Relaxed structures from a DFT study of F on As's site in free-standing monolayer arsenene (buckled honeycomb)

They can include metastable forms and reference structures, such as a clean host or a free molecule. Learned potentials proposed many of the starting structures, and made any amorphous part.

A slab (As71F, charge +2), relaxed in r2SCAN+rVV10:
72
Lattice="21.371 0 0 -10.6855 18.5078 0 0 0 17" pbc="T T F"
As 12.463 3.09 7.228
As 15.997 3.08 7.235
As 0.043 6.082 7.247
As 7.13 6.143 7.232
As 17.801 6.148 7.223
As 10.688 6.171 7.237
As 14.242 6.174 7.232
As 5.323 9.231 7.247
As -5.34 9.259 7.231
As 8.902 9.255 7.218
As 12.467 9.267 7.233
As 10.687 12.359 7.248
As -0.008 18.473 7.234
As 3.561 18.474 7.213
As 5.391 3.044 7.315
As 19.543 3.048 7.288
As 8.932 3.078 7.262
As 3.517 6.078 7.251
As -1.766 9.235 7.26
As 1.777 9.222 7.269
As -0.009 12.323 7.294
As 3.561 12.322 7.276
As -7.121 12.36 7.264
As -3.563 12.366 7.289
As 7.122 12.363 7.257
As -1.79 15.408 7.307
As 1.775 15.391 7.266
As 5.346 15.407 7.271
As -8.901 15.47 7.301
As -5.339 15.487 7.332
As 8.903 15.487 7.297
As -7.004 18.498 7.293
As -3.547 18.466 7.302
As 7.108 18.467 7.262
As 10.574 18.499 7.271
As 1.779 2.46 8.15
As 12.47 1.026 8.597
As 15.998 1.027 8.619
As 10.706 4.123 8.632
As 14.231 4.121 8.619
As 17.753 4.113 8.638
As -1.784 7.131 8.617
As 5.343 7.135 8.617
As 1.779 7.152 8.649
As 8.903 7.201 8.611
As 12.466 7.211 8.614
As 16.028 7.196 8.61
As -3.573 10.256 8.639
As 7.132 10.26 8.618
As 10.677 10.283 8.613
As 14.25 10.28 8.623
As 12.462 13.378 8.649
As 3.558 16.45 8.634
As 5.346 1.016 8.734
As 8.937 1.03 8.652
As 19.583 1.014 8.699
As -0.109 4.087 8.708
As 3.662 4.088 8.719
As 7.178 4.119 8.663
As -0.002 10.248 8.663
As 3.565 10.25 8.651
As 1.783 13.348 8.666
As -5.37 13.372 8.681
As -1.786 13.352 8.694
As 5.348 13.354 8.661
As 8.926 13.374 8.65
As -7.179 16.54 8.734
As -3.556 16.457 8.73
As 0.009 16.45 8.656
As 7.116 16.456 8.688
As 10.732 16.54 8.713
F 1.773 1.835 9.787

A slab (As71F, charge +2), relaxed in r2SCAN+rVV10:
72
Lattice="21.371 0 0 -10.6855 18.5078 0 0 0 17" pbc="T T F"
As 12.468 3.112 7.458
As 8.823 3.139 7.606
As 16.11 3.148 7.618
As -0.035 18.434 7.584
As 3.593 18.441 7.565
As 10.652 6.184 7.654
As 14.291 6.189 7.683
As -8.897 15.539 7.675
As -6.481 18.445 7.706
As 10.05 18.453 7.684
As 7.087 6.215 7.829
As 12.476 9.242 7.752
As 8.897 9.303 7.812
As 10.693 12.351 7.815
As -3.528 6.222 7.888
As -5.328 9.306 7.892
As 5.309 9.263 7.939
As 7.108 12.326 7.947
As -7.115 12.351 7.866
As 8.837 15.274 7.932
As 1.773 15.398 7.88
As 5.386 15.428 7.924
As -1.779 3.104 8.036
As 1.779 3.135 8.005
As 5.337 3.098 8.027
As 0.022 6.195 8.012
As 3.525 6.193 7.982
As -1.76 9.265 8.018
As 1.77 9.288 8.029
As -3.549 12.324 8.048
As -0.011 12.354 8.038
As 3.554 12.354 7.989
As -5.27 15.267 8.002
As -1.831 15.422 7.991
As 7.449 18.365 8.038
As -3.886 18.359 8.079
F 1.784 1.53 8.841
As 8.918 1.085 8.923
As 12.469 1.097 8.868
As 16.017 1.078 8.91
As 10.717 4.057 8.937
As 14.212 4.052 8.95
As 12.46 7.125 9.051
As 8.943 7.208 9.13
As 12.457 13.494 9.136
As -7.099 16.526 9.125
As 10.649 16.521 9.095
As 7.219 4.166 9.205
As 17.712 4.153 9.234
As 15.98 7.2 9.192
As 10.733 10.271 9.166
As 14.181 10.27 9.214
As 3.557 16.545 9.166
As 0.015 16.55 9.198
As 5.362 7.202 9.306
As 7.137 10.25 9.283
As 8.95 13.252 9.319
As 5.356 13.39 9.339
As 0.01 4.147 9.408
As 3.554 4.156 9.394
As -1.797 7.194 9.368
As 1.786 7.229 9.405
As -3.579 10.245 9.381
As -0.006 10.303 9.426
As 3.583 10.304 9.377
As -5.401 13.256 9.403
As -1.785 13.394 9.422
As 1.79 13.418 9.368
As 7.169 16.339 9.4
As 5.25 1.138 9.542
As 19.679 1.125 9.525
As -3.609 16.349 9.466

A slab (As71F), relaxed in r2SCAN+rVV10:
72
Lattice="21.371 0 0 -10.6855 18.5078 0 0 0 17" pbc="T T F"
As 10.614 0.008 7.421
As 14.309 0.008 7.408
As 12.461 3.074 7.406
As 16.086 3.077 7.437
As 10.664 6.134 7.441
As 14.261 6.136 7.434
As 8.887 9.201 7.416
As 12.464 9.199 7.422
As 16.039 9.204 7.414
As -1.781 9.27 7.426
As 5.337 9.267 7.428
As -3.586 12.349 7.373
As 7.141 12.346 7.363
As 10.684 12.262 7.388
As 14.245 12.264 7.394
As -0.013 12.378 7.378
As 3.567 12.377 7.374
As 12.466 15.273 7.36
As -5.379 15.426 7.375
As 8.938 15.424 7.357
As -1.827 15.472 7.394
As 1.776 15.465 7.384
As 5.381 15.471 7.377
As -10.322 18.447 7.403
As -7.486 18.445 7.411
As 6.895 0.033 7.49
As 18.032 0.034 7.465
As 8.839 3.075 7.456
As -3.514 6.129 7.5
As 7.07 6.126 7.515
As 1.778 9.279 7.477
As -1.626 3.117 7.648
As 0.046 6.199 7.641
As 3.512 6.198 7.648
As 5.185 3.115 7.668
As 1.779 3.043 8.254
As -5.373 13.36 8.746
As -1.812 13.398 8.74
As 1.779 13.404 8.741
As 5.369 13.4 8.728
As 8.928 13.362 8.733
As -7.213 16.404 8.734
As 10.765 16.405 8.722
As 8.795 1.021 8.811
As 12.466 1.022 8.764
As 16.135 1.021 8.789
As 10.672 4.073 8.799
As 14.258 4.072 8.789
As 8.891 7.168 8.824
As 12.465 7.151 8.801
As 16.037 7.166 8.815
As 10.671 10.227 8.78
As 14.256 10.226 8.782
As -3.578 10.305 8.766
As 7.134 10.307 8.765
As -0.021 10.351 8.788
As 3.577 10.352 8.787
As 12.462 13.262 8.772
As -3.639 16.449 8.789
As -0.024 16.46 8.771
As 3.584 16.461 8.76
As 7.196 16.451 8.766
As 5.003 0.971 8.901
As 19.922 0.972 8.878
As 7.109 4.076 8.91
As 17.819 4.074 8.889
As -1.803 7.269 8.875
As 5.357 7.271 8.884
As 1.777 7.326 8.984
As -0.103 4.296 9.202
As 3.655 4.297 9.214
F 1.773 1.92 9.643

A slab (As71F), relaxed in r2SCAN+rVV10:
72
Lattice="21.371 0 0 -10.6855 18.5078 0 0 0 17" pbc="T T F"
As 3.581 6.134 7.332
As 1.761 9.191 7.324
As 5.352 9.232 7.336
As -0.037 12.324 7.328
As 3.538 12.32 7.34
As 7.106 0.038 7.374
As 10.67 0.026 7.403
As 3.434 0.337 7.408
As 2.004 2.803 7.4
As 8.973 3.126 7.432
As 5.473 3.157 7.367
As 0.075 5.951 7.449
As 7.196 6.202 7.397
As -1.764 9.188 7.37
As 8.945 9.289 7.426
As 16.026 9.252 7.406
As 7.113 12.341 7.427
As -7.156 12.396 7.445
As -3.609 12.392 7.378
As -1.844 15.447 7.364
As 1.746 15.426 7.373
As 14.236 0 7.488
As 12.517 3.1 7.487
As 17.835 6.11 7.464
As 10.735 6.193 7.469
As 14.279 6.164 7.49
As 12.482 9.281 7.463
As 10.692 12.405 7.523
As 5.322 15.422 7.503
As -5.488 15.604 7.465
As 16.081 3.06 7.577
As 19.628 2.93 7.692
As 8.852 15.459 7.679
As 12.353 15.543 7.674
As 7.117 18.455 7.705
As 0.037 0.026 8.291
As 5.334 1.123 8.735
As 3.635 4.07 8.713
As 1.817 7.14 8.729
As 5.352 7.182 8.716
As 3.541 10.24 8.684
As -3.551 10.289 8.733
As 0.004 10.26 8.703
As 1.742 13.34 8.704
As -1.799 13.378 8.721
As -0.049 16.451 8.737
As 12.432 1.023 8.827
As 8.887 1.052 8.77
As 10.729 4.134 8.839
As 7.201 4.169 8.792
As -1.715 7.118 8.778
As 8.936 7.241 8.803
As 12.503 7.228 8.846
As 16.074 7.217 8.818
As 7.1 10.26 8.755
As 10.7 10.31 8.837
As 14.279 10.318 8.802
As 5.283 13.309 8.781
As -5.386 13.462 8.781
As 3.485 16.423 8.817
As -3.6 16.512 8.766
As 0.219 3.864 8.886
As 14.276 4.124 8.891
As 17.852 4.131 8.944
As 8.846 13.313 8.897
As 12.494 13.395 8.911
As -7.237 16.766 8.89
As 15.955 1.006 8.951
As 7.008 16.381 9.029
As 10.58 16.276 9.239
As 19.389 1.026 9.257
F 1.019 0.584 9.676

A slab (As71F), relaxed in r2SCAN+rVV10:
72
Lattice="21.371 0 0 -10.6855 18.5078 0 0 0 17" pbc="T T F"
As 12.466 15.275 7.328
As -5.376 15.422 7.34
As 8.937 15.422 7.335
As 10.619 0.007 7.417
As 14.312 0.008 7.416
As 12.466 3.073 7.422
As 8.886 9.193 7.423
As 12.466 9.19 7.419
As 16.046 9.193 7.427
As -3.58 12.337 7.364
As 7.139 12.337 7.357
As 10.685 12.255 7.362
As 14.247 12.255 7.366
As -0.009 12.367 7.389
As 3.568 12.366 7.385
As -1.823 15.466 7.376
As 1.779 15.459 7.379
As 5.382 15.466 7.371
As -10.33 18.453 7.399
As -7.481 18.453 7.4
As 6.899 0.035 7.476
As 18.032 0.036 7.474
As 8.839 3.076 7.469
As 16.092 3.077 7.471
As -3.508 6.124 7.55
As 7.068 6.124 7.547
As 10.665 6.131 7.457
As 14.267 6.13 7.46
As -1.775 9.258 7.463
As 1.779 9.269 7.523
As 5.334 9.257 7.459
As -1.625 3.121 7.695
As 5.185 3.121 7.694
As 0.05 6.195 7.706
As 3.51 6.195 7.704
As 1.78 3.041 8.297
As 12.465 13.262 8.738
As -5.376 13.359 8.717
As -1.815 13.399 8.732
As 1.781 13.404 8.746
As 5.375 13.398 8.726
As 8.935 13.359 8.711
As -7.209 16.399 8.702
As 10.768 16.399 8.699
As 8.796 1.012 8.808
As 12.466 1.015 8.772
As 16.136 1.011 8.808
As 10.673 4.068 8.814
As 14.257 4.067 8.816
As 8.897 7.169 8.843
As 12.465 7.153 8.814
As 16.034 7.168 8.847
As 10.675 10.231 8.77
As 14.255 10.23 8.773
As -3.58 10.307 8.78
As 7.14 10.308 8.774
As -0.021 10.354 8.821
As 3.582 10.354 8.818
As -3.642 16.443 8.762
As 7.201 16.442 8.757
As -0.025 16.455 8.761
As 3.586 16.454 8.758
As 5.008 0.959 8.897
As 19.922 0.958 8.896
As 7.115 4.069 8.935
As 17.816 4.069 8.937
As -1.803 7.268 8.93
As 5.364 7.269 8.927
As 1.781 7.327 9.045
As -0.1 4.285 9.261
As 3.66 4.286 9.26
F 1.781 1.9 9.672

A slab (As71F), relaxed in r2SCAN+rVV10:
72
Lattice="21.371 0 0 -10.6855 18.5078 0 0 0 17" pbc="T T F"
As 7.146 12.343 7.337
As 3.568 12.374 7.342
As 10.616 0.002 7.414
As 14.31 0.003 7.403
As 8.84 3.067 7.445
As 12.464 3.067 7.399
As 16.088 3.07 7.439
As 10.667 6.127 7.422
As 14.264 6.128 7.427
As 8.892 9.196 7.387
As 12.467 9.194 7.408
As 16.04 9.197 7.406
As -1.783 9.262 7.408
As 1.777 9.272 7.445
As 5.338 9.26 7.391
As -3.588 12.344 7.363
As 10.69 12.261 7.377
As 14.245 12.26 7.392
As -0.015 12.374 7.355
As 12.468 15.272 7.371
As -5.382 15.421 7.376
As 8.941 15.421 7.35
As -1.83 15.467 7.384
As 1.776 15.462 7.367
As 5.384 15.468 7.362
As -10.329 18.443 7.411
As -7.481 18.443 7.424
As 6.896 0.027 7.489
As 18.032 0.03 7.467
As -3.515 6.12 7.496
As 7.072 6.117 7.488
As 0.045 6.19 7.627
As 3.51 6.186 7.626
As -1.628 3.11 7.652
As 5.186 3.107 7.663
As 1.778 3.032 8.261
As 7.133 10.298 8.731
As -5.372 13.353 8.744
As -1.809 13.39 8.725
As 1.781 13.396 8.716
As 5.37 13.391 8.702
As 8.928 13.353 8.719
As -7.21 16.401 8.744
As 10.761 16.4 8.728
As 3.584 16.452 8.748
As 8.798 1.017 8.805
As 12.466 1.016 8.759
As 16.133 1.014 8.79
As 10.672 4.069 8.786
As 14.257 4.067 8.786
As 12.463 7.146 8.787
As 8.891 7.164 8.796
As 16.037 7.162 8.809
As 10.669 10.22 8.762
As 14.256 10.219 8.774
As -3.575 10.297 8.755
As -0.017 10.344 8.762
As 3.579 10.345 8.75
As 12.462 13.254 8.774
As -3.637 16.442 8.786
As 7.196 16.442 8.759
As -0.023 16.452 8.76
As 5.011 0.968 8.905
As 19.918 0.966 8.886
As 7.112 4.076 8.895
As 17.818 4.071 8.892
As -1.8 7.264 8.863
As 5.358 7.266 8.852
As 1.779 7.324 8.96
As -0.102 4.295 9.2
As 3.657 4.296 9.205
F 1.773 1.923 9.663

A slab (As71F, charge +1, net moment 1 μB), relaxed in r2SCAN+rVV10:
72
Lattice="21.371 0 0 -10.6855 18.5078 0 0 0 17" pbc="T T F"
As 12.464 3.085 7.347
As 8.891 3.078 7.382
As 16.037 3.08 7.395
As -3.547 6.151 7.429
As 7.104 6.152 7.419
As 10.677 6.169 7.376
As 14.252 6.168 7.379
As -5.341 9.251 7.407
As -1.773 9.256 7.427
As 5.332 9.259 7.427
As 8.899 9.251 7.408
As 12.464 9.252 7.409
As -0.005 12.346 7.434
As 3.565 12.347 7.437
As -3.571 12.356 7.433
As 7.131 12.36 7.439
As -1.8 15.427 7.434
As 1.781 15.42 7.415
As 5.361 15.429 7.445
As -7.084 18.423 7.419
As 10.624 18.424 7.434
As -3.617 18.489 7.443
As -0.024 18.49 7.374
As 3.587 18.49 7.38
As -1.742 3.087 7.544
As 5.295 3.087 7.519
As 0.038 6.142 7.521
As 3.518 6.147 7.511
As 1.779 9.249 7.463
As 10.685 12.332 7.456
As 14.243 12.333 7.453
As -5.35 15.435 7.473
As 8.907 15.44 7.485
As 12.461 15.406 7.485
As 7.18 18.49 7.462
As 1.771 2.806 8.174
As 12.465 1.039 8.729
As 10.69 4.105 8.737
As 14.233 4.106 8.744
As 8.9 1.038 8.772
As 16.028 1.04 8.784
As 7.151 4.102 8.809
As 17.772 4.106 8.827
As -1.794 7.204 8.821
As 5.354 7.202 8.814
As 8.904 7.185 8.771
As 12.463 7.181 8.758
As 16.023 7.189 8.775
As -3.572 10.279 8.794
As -0.011 10.294 8.818
As 3.569 10.293 8.818
As 7.131 10.279 8.797
As 10.681 10.255 8.801
As 14.248 10.257 8.798
As 12.465 13.343 8.847
As -5.354 13.356 8.837
As -1.79 13.374 8.814
As 1.779 13.378 8.808
As 5.35 13.373 8.821
As 8.916 13.355 8.844
As -3.575 16.461 8.843
As -0.003 16.466 8.785
As 3.56 16.466 8.792
As 5.252 1.006 8.858
As 19.677 1.008 8.887
As 1.781 7.229 8.893
As -7.159 16.484 8.868
As 7.134 16.461 8.86
As 10.722 16.486 8.881
As -0.097 4.191 9.033
As 3.655 4.189 9.012
F 1.784 1.819 9.653

A slab (As71F, charge +1, net moment 1 μB), relaxed in r2SCAN+rVV10:
72
Lattice="21.371 0 0 -10.6855 18.5078 0 0 0 17" pbc="T T F"
As 8.898 3.08 7.388
As 12.467 3.087 7.361
As 16.036 3.079 7.395
As -3.551 6.152 7.419
As 7.111 6.153 7.415
As 10.682 6.169 7.392
As 14.251 6.169 7.395
As -1.776 9.259 7.41
As 1.78 9.252 7.436
As 5.336 9.261 7.411
As 8.904 9.251 7.414
As 12.466 9.251 7.427
As 16.027 9.25 7.413
As -3.573 12.359 7.43
As -0.005 12.35 7.421
As 3.566 12.351 7.424
As 7.133 12.359 7.436
As -1.8 15.43 7.432
As 1.781 15.423 7.412
As 5.361 15.429 7.441
As -7.076 18.424 7.413
As 10.637 18.422 7.419
As -3.616 18.49 7.444
As -0.023 18.493 7.379
As 3.586 18.492 7.384
As -1.741 3.085 7.519
As 5.301 3.087 7.514
As 0.038 6.143 7.489
As 3.522 6.143 7.488
As 10.687 12.331 7.464
As 14.243 12.33 7.46
As -5.349 15.437 7.472
As 8.908 15.436 7.481
As 12.465 15.404 7.481
As 7.177 18.488 7.454
As 1.782 2.803 8.155
As 12.465 1.037 8.738
As 8.899 1.039 8.776
As 16.032 1.039 8.785
As 7.152 4.104 8.808
As 10.691 4.104 8.752
As 14.24 4.105 8.756
As 17.781 4.105 8.814
As -1.789 7.203 8.799
As 5.35 7.203 8.797
As 8.901 7.187 8.778
As 12.466 7.181 8.778
As 16.03 7.188 8.781
As -3.567 10.28 8.789
As -0.008 10.293 8.796
As 3.568 10.292 8.798
As 7.127 10.278 8.792
As 10.68 10.257 8.813
As 14.252 10.258 8.812
As -5.353 13.358 8.838
As -1.789 13.374 8.807
As 1.779 13.376 8.798
As 5.348 13.372 8.814
As 8.914 13.357 8.846
As -3.575 16.462 8.843
As -0.003 16.466 8.786
As 3.561 16.465 8.791
As 5.251 1.009 8.858
As 19.682 1.008 8.864
As 1.78 7.229 8.862
As 12.467 13.346 8.852
As -7.16 16.488 8.865
As 7.135 16.461 8.854
As 10.722 16.486 8.87
As -0.094 4.192 9
As 3.657 4.192 9
F 1.782 1.821 9.639

A slab (As71F, charge +1, net moment 1 μB), relaxed in HSE06:
72
Lattice="21.3954 0 0 -10.6977 18.5289 0 0 0 17" pbc="T T F"
As 8.899 3.082 7.332
As 12.481 3.089 7.297
As 10.692 6.179 7.345
As -0.023 18.509 7.328
As 3.597 18.51 7.337
As 16.062 3.086 7.353
As -3.549 6.161 7.401
As 7.113 6.162 7.382
As 14.269 6.179 7.352
As -5.349 9.264 7.397
As -1.777 9.271 7.399
As 1.783 9.263 7.426
As 5.344 9.275 7.395
As 8.915 9.264 7.394
As 12.481 9.265 7.408
As -3.577 12.369 7.421
As -0.004 12.363 7.403
As 3.574 12.365 7.406
As 7.145 12.375 7.427
As -1.804 15.443 7.409
As 1.786 15.438 7.379
As 5.375 15.446 7.424
As -7.081 18.421 7.433
As -3.627 18.502 7.415
As 7.202 18.502 7.445
As -1.732 3.089 7.539
As 5.289 3.088 7.497
As 0.037 6.151 7.497
As 3.523 6.157 7.481
As 10.704 12.344 7.467
As 14.258 12.346 7.464
As -5.358 15.447 7.474
As 12.475 15.422 7.518
As 8.921 15.457 7.492
As 10.603 18.415 7.45
As 1.771 2.833 8.21
As 8.914 1.042 8.719
As 12.481 1.041 8.673
As 16.047 1.045 8.738
As 10.701 4.103 8.685
As 14.25 4.105 8.695
As 8.913 7.187 8.737
As 12.478 7.18 8.733
As 16.044 7.192 8.747
As 0.002 16.488 8.742
As 5.274 1.01 8.84
As 7.16 4.106 8.761
As 17.791 4.112 8.79
As -1.794 7.218 8.786
As 5.362 7.214 8.773
As -3.569 10.289 8.772
As -0.007 10.307 8.778
As 3.574 10.306 8.777
As 7.138 10.289 8.771
As 10.693 10.26 8.797
As 14.268 10.263 8.796
As -5.352 13.367 8.832
As -1.786 13.389 8.784
As 1.784 13.395 8.768
As 5.354 13.388 8.793
As 8.924 13.366 8.84
As -3.57 16.481 8.82
As 3.564 16.489 8.751
As 7.137 16.48 8.848
As 19.687 1.015 8.89
As 1.785 7.244 8.855
As 12.481 13.349 8.862
As -7.152 16.489 8.886
As 10.726 16.492 8.909
As -0.107 4.219 9.031
As 3.674 4.214 8.998
F 1.786 1.873 9.703

A slab (As71F), relaxed in HSE06:
72
Lattice="21.3954 0 0 -10.6977 18.5289 0 0 0 17" pbc="T T F"
As 8.902 9.208 7.346
As 5.348 9.279 7.345
As 10.702 12.275 7.322
As 14.26 12.274 7.324
As -3.592 12.364 7.289
As -0.013 12.398 7.282
As 3.577 12.398 7.279
As 7.158 12.364 7.282
As 12.48 15.288 7.312
As -5.391 15.448 7.303
As 8.957 15.449 7.301
As -1.831 15.499 7.313
As 1.783 15.494 7.306
As 5.397 15.5 7.311
As 6.892 0.042 7.438
As 10.628 0.016 7.368
As 14.333 0.017 7.369
As 18.069 0.042 7.44
As 8.848 3.082 7.411
As 12.481 3.08 7.372
As 16.113 3.082 7.416
As 10.679 6.138 7.393
As 14.283 6.139 7.397
As 12.481 9.205 7.364
As 16.06 9.208 7.353
As -1.784 9.279 7.352
As 1.782 9.291 7.395
As -10.314 18.467 7.377
As -7.516 18.467 7.375
As -3.512 6.13 7.466
As 7.077 6.13 7.458
As -1.615 3.126 7.645
As 5.18 3.125 7.64
As 0.049 6.207 7.605
As 3.515 6.207 7.601
As 1.782 3.054 8.302
As -1.812 13.416 8.643
As 1.783 13.421 8.641
As 5.378 13.415 8.638
As 12.48 1.022 8.717
As 12.48 7.162 8.747
As 10.682 10.238 8.709
As 14.277 10.238 8.712
As -3.577 10.323 8.686
As 7.143 10.323 8.678
As -0.018 10.373 8.694
As 3.584 10.372 8.69
As 12.48 13.267 8.707
As -5.377 13.376 8.662
As 8.942 13.375 8.658
As -7.217 16.413 8.677
As 10.782 16.412 8.678
As -3.645 16.465 8.712
As -0.024 16.474 8.693
As 3.59 16.474 8.693
As 7.21 16.464 8.711
As 8.8 1.021 8.753
As 16.161 1.021 8.756
As 10.683 4.079 8.752
As 14.277 4.078 8.755
As 8.9 7.18 8.758
As 16.06 7.18 8.766
As -1.8 7.292 8.82
As 5.366 7.292 8.813
As 5.001 0.969 8.854
As 19.96 0.968 8.857
As 7.117 4.085 8.86
As 17.843 4.084 8.866
As 1.784 7.356 8.922
As -0.11 4.33 9.196
As 3.676 4.33 9.192
F 1.784 1.978 9.721

A slab (As71F, charge -1, net moment 1 μB), relaxed in r2SCAN+rVV10:
72
Lattice="21.371 0 0 -10.6855 18.5078 0 0 0 17" pbc="T T F"
As 21.334 0 7.383
As 3.566 12.34 7.449
As -8.906 15.437 7.423
As -7.09 18.505 7.377
As 10.665 0.014 7.535
As 14.267 0.015 7.537
As -1.778 9.219 7.513
As 1.777 9.221 7.531
As 5.336 9.221 7.493
As 8.909 9.234 7.517
As 12.467 9.232 7.535
As 16.023 9.233 7.536
As -3.576 12.327 7.478
As -0.01 12.338 7.457
As 7.135 12.33 7.462
As 10.686 12.333 7.483
As 14.247 12.332 7.491
As -5.366 15.432 7.483
As -1.808 15.447 7.484
As 1.779 15.437 7.472
As 5.366 15.449 7.479
As 8.926 15.434 7.477
As 7.069 0.048 7.571
As 17.863 0.049 7.577
As 8.897 3.073 7.6
As 12.467 3.086 7.584
As 16.036 3.075 7.614
As 7.117 6.133 7.597
As 17.815 6.133 7.62
As 10.685 6.155 7.581
As 14.25 6.155 7.592
As -1.724 3.107 7.719
As 5.283 3.106 7.702
As 0.041 6.112 7.688
As 3.515 6.114 7.675
As 1.779 2.852 8.189
As 3.57 10.299 8.842
As 7.113 10.284 8.846
As -1.79 13.372 8.827
As 1.781 13.365 8.815
As 5.351 13.37 8.816
As 8.902 13.358 8.843
As 12.464 13.402 8.826
As -7.165 16.525 8.784
As 10.723 16.523 8.783
As 5.212 0.972 8.931
As 8.906 1.01 8.949
As 12.465 1.004 8.911
As 19.718 0.968 8.942
As 5.339 7.211 8.931
As 8.901 7.206 8.928
As 12.463 7.202 8.938
As 16.027 7.206 8.948
As -3.553 10.284 8.866
As -0.007 10.3 8.853
As 10.684 10.293 8.874
As 14.243 10.294 8.884
As -5.343 13.359 8.854
As -0.007 16.439 8.857
As 3.567 16.437 8.855
As -3.598 16.454 8.868
As 7.157 16.45 8.866
As 16.025 1.007 8.956
As 7.138 4.095 8.997
As 10.684 4.103 8.956
As 14.245 4.102 8.965
As 17.793 4.093 9.017
As -1.777 7.21 8.953
As 1.783 7.244 9.013
As -0.065 4.167 9.211
As 3.629 4.17 9.198
F 1.787 1.789 9.623

A slab (As71F, charge -1, net moment 1 μB), relaxed in r2SCAN+rVV10:
72
Lattice="21.371 0 0 -10.6855 18.5078 0 0 0 17" pbc="T T F"
As 1.753 3.112 7.381
As 5.327 3.078 7.406
As -7.113 18.477 7.367
As 7.106 0.013 7.465
As 10.692 0.016 7.483
As 14.28 0.015 7.543
As 8.912 3.088 7.49
As 3.559 6.144 7.469
As 7.129 6.173 7.484
As -1.79 9.227 7.548
As 1.769 9.221 7.479
As 5.355 9.25 7.47
As 8.923 9.26 7.54
As -3.588 12.344 7.538
As -0.012 12.331 7.473
As 3.565 12.336 7.463
As 7.148 12.361 7.52
As -1.814 15.43 7.476
As 1.779 15.431 7.469
As 12.482 3.099 7.562
As -0.023 6.098 7.581
As -3.556 6.165 7.642
As 10.704 6.179 7.557
As 14.257 6.173 7.629
As 16.022 9.248 7.609
As 12.475 9.258 7.612
As -7.123 12.344 7.616
As 10.709 12.36 7.624
As -5.416 15.443 7.562
As 5.37 15.443 7.56
As 19.591 3.024 7.739
As 16.056 3.097 7.656
As 8.925 15.49 7.703
As 12.412 15.459 7.712
As 7.189 18.501 7.72
As 0.204 0.118 8.202
As 5.257 1.024 8.764
As 8.904 1.029 8.847
As 3.516 4.04 8.771
As 7.086 4.093 8.817
As 5.343 7.199 8.841
As 3.559 10.27 8.822
As 1.778 13.365 8.823
As -0.015 16.454 8.828
As 12.462 1.016 8.887
As 0.116 4.032 8.947
As 10.664 4.106 8.9
As 1.798 7.167 8.863
As 8.886 7.189 8.889
As -3.543 10.297 8.925
As 0.014 10.283 8.858
As 7.111 10.286 8.865
As 5.329 13.348 8.867
As -1.775 13.379 8.854
As 3.538 16.445 8.878
As -3.584 16.48 8.853
As -7.139 16.593 8.927
As 16.016 1.017 8.988
As 14.233 4.107 8.984
As 17.817 4.136 9.048
As -1.763 7.211 8.97
As 12.454 7.196 8.971
As 16.035 7.205 8.998
As 10.672 10.279 8.957
As 14.254 10.289 8.982
As -5.327 13.379 8.95
As 8.889 13.362 8.961
As 12.489 13.364 9.016
As 7.084 16.427 9.045
As 19.516 1.058 9.232
As 10.674 16.366 9.215
F 1.133 0.643 9.633

A slab (As71F, charge -1, net moment 1 μB), relaxed in HSE06:
72
Lattice="21.3954 0 0 -10.6977 18.5289 0 0 0 17" pbc="T T F"
As 3.588 0.001 7.336
As -3.582 12.332 7.341
As -0.004 12.341 7.32
As 3.581 12.342 7.348
As -1.815 15.467 7.313
As 1.788 15.451 7.304
As 10.675 0.025 7.376
As 14.291 0.023 7.391
As -1.776 9.219 7.433
As 16.04 9.239 7.448
As 7.149 12.336 7.397
As 10.697 12.344 7.427
As 14.254 12.342 7.399
As 8.946 15.448 7.412
As -8.92 15.456 7.369
As -5.385 15.45 7.363
As 5.387 15.465 7.36
As 10.667 18.527 7.354
As 7.061 0.062 7.457
As 17.9 0.056 7.494
As 8.897 3.09 7.511
As 12.482 3.102 7.466
As 16.066 3.086 7.525
As 10.692 6.17 7.516
As 14.267 6.168 7.512
As 1.787 9.222 7.482
As 5.347 9.225 7.464
As 8.918 9.244 7.479
As 12.477 9.243 7.47
As 7.119 6.146 7.572
As 17.842 6.14 7.566
As -1.711 3.118 7.704
As 5.274 3.121 7.687
As 0.047 6.122 7.682
As 3.521 6.125 7.685
As 1.781 2.87 8.254
As -5.337 13.375 8.724
As -1.79 13.397 8.662
As 1.778 13.393 8.667
As 5.351 13.397 8.712
As -7.155 16.526 8.71
As -3.592 16.468 8.717
As -0.007 16.457 8.673
As 3.563 16.459 8.697
As 10.73 16.528 8.735
As 8.924 0.998 8.814
As 12.478 0.999 8.757
As 16.032 1.002 8.838
As -3.556 10.309 8.755
As -0.012 10.331 8.756
As 3.572 10.328 8.778
As 7.122 10.305 8.8
As 10.702 10.306 8.818
As 14.266 10.308 8.795
As 8.909 13.375 8.775
As 12.487 13.41 8.753
As 7.157 16.47 8.768
As 5.235 0.96 8.872
As 19.728 0.962 8.9
As 7.159 4.094 8.949
As 10.702 4.098 8.857
As 14.257 4.101 8.861
As -1.789 7.234 8.903
As 5.354 7.229 8.918
As 8.92 7.213 8.883
As 12.482 7.207 8.863
As 16.042 7.219 8.868
As 17.801 4.099 8.96
As 1.782 7.272 8.998
As -0.084 4.195 9.222
As 3.653 4.191 9.215
F 1.784 1.834 9.696
